Simulation summary

DFT (r2SCAN) predicts that GaAlPSb (Pmm2) (-1% biaxial strain in the (010) plane) has a lowest zone-centre optic mode frequency (negative when imaginary) of 81.80 1/cm.

DFT (PBE) predicts that rubidium triiodide (RbI3) (I4/mmm, No. 139) (remark: doubtful: it relaxed to a cell whose proportions differ from the given one's by over 8%) has a lowest zone-centre optic mode frequency (negative when imaginary) of -34.47 1/cm.

PET-OMat-S (machine-learned potential) gives the Co-Ag-Al compound CoAgAl2 (P4/mmm, No. 123) (-2.4% biaxial strain in the (001) plane) a lowest zone-centre optic mode frequency (negative when imaginary) of 77.49 1/cm.

DFT (r2SCAN) gives a 2D slab of cobalt chloride (CoCl2) (+1.2% biaxial strain in its plane) a lowest zone-centre optic mode frequency (negative when imaginary) of 157.3 1/cm.

DFT (r2SCAN) gives AgCoO2 (R-3m) a lowest zone-centre optic mode frequency (negative when imaginary) of 87.64 1/cm.

PET-OMAD-S+D3(BJ) (machine-learned potential) predicts that Al2GaNP2 (P3m1, No. 156) (at 4.5 GPa) has a lowest zone-centre optic mode frequency (negative when imaginary) of 69.76 1/cm.

PET-MAD-S 1.6 (machine-learned potential) predicts that silver gallium aluminum fluoride (Ag6GaAlF12) (R-3m, No. 166) has a lowest zone-centre optic mode frequency (negative when imaginary) of -132.5 1/cm.

PBE+D3(BJ) gives the In-Sn compound InSn (P6_3/mmc, No. 194) a lowest zone-centre optic mode frequency (negative when imaginary) of 73.21 1/cm.